Calculated properties

## Ti₃VSi₃Ge [Pm]
GGA-PBEsol results
shortest V–neighbor distance in the first coordination shell: 2.482 Å
longest V–neighbour distance in the first coordination sphere: 3.070 Å

## MgV₂O₆ [C2/m]
GGA-PBEsol results
shortest V–neighbor distance in the first coordination shell: 1.635 Å
longest V–neighbour distance in the first coordination sphere: 2.055 Å

## TiV2NbO8 [C2/m]
GGA-PBE results
shortest V–neighbor distance in the first coordination shell: 1.955 Å
longest V–neighbour distance in the first coordination sphere: 2.007 Å

## WTiV2O8 [C2/m]
GGA-PBE results
shortest V–neighbor distance in the first coordination shell: 1.957 Å
longest V–neighbour distance in the first coordination sphere: 2.011 Å

## VCl2 [C2/m]
PBE+D3(BJ) results
shortest V–neighbor distance in the first coordination shell: 2.447 Å
longest V–neighbour distance in the first coordination sphere: 2.458 Å

## Nb₄VC₂N₃ [Cm]
GGA-PBEsol results
shortest V–neighbor distance in the first coordination shell: 2.021 Å
longest V–neighbour distance in the first coordination sphere: 2.262 Å

## HfTiV₂O₈ [P2]
GGA-PBE results
shortest V–neighbor distance in the first coordination shell: 1.907 Å
longest V–neighbour distance in the first coordination sphere: 1.987 Å

## VOF₃ [P2₁/c]
PBE+D3(BJ) results
shortest V–neighbor distance in the first coordination shell: 1.572 Å
longest V–neighbour distance in the first coordination sphere: 1.881 Å

## PbV₂O₆ [C2/m]
rev-vdW-DF2 results
shortest V–neighbor distance in the first coordination shell: 1.646 Å
longest V–neighbour distance in the first coordination sphere: 1.693 Å

## brannerite-type CdV₂O₆
GGA-PBEsol results
shortest V–neighbor distance in the first coordination shell: 1.681 Å
longest V–neighbour distance in the first coordination sphere: 1.854 Å

## V3Se4 [C2/m]
GGA-PBEsol results
shortest V–neighbor distance in the first coordination shell: 2.417 Å
longest V–neighbour distance in the first coordination sphere: 2.796 Å

## NiV₂S₄ [C2/m]
GGA-PBE results
shortest V–neighbor distance in the first coordination shell: 2.301 Å
longest V–neighbour distance in the first coordination sphere: 2.860 Å

## ScVAs₃I₃ [Pm]
PBE+D3(BJ) results
shortest V–neighbor distance in the first coordination shell: 2.589 Å
longest V–neighbour distance in the first coordination sphere: 2.944 Å

## ZnV₂O₆ [C2]
GGA-PBEsol results
shortest V–neighbor distance in the first coordination shell: 1.658 Å
longest V–neighbour distance in the first coordination sphere: 1.663 Å

## CrVS₄ [P2/m]
PBE+D3(BJ) results
shortest V–neighbor distance in the first coordination shell: 2.321 Å
longest V–neighbour distance in the first coordination sphere: 2.340 Å

## Bi₂VAsO₈ [I4̄], biaxial ε_∥ = +1.6%, (110) plane
GGA-PBE results
remark: doubtful
shortest V–neighbor distance in the first coordination shell: 1.730 Å
longest V–neighbour distance in the first coordination sphere: 1.763 Å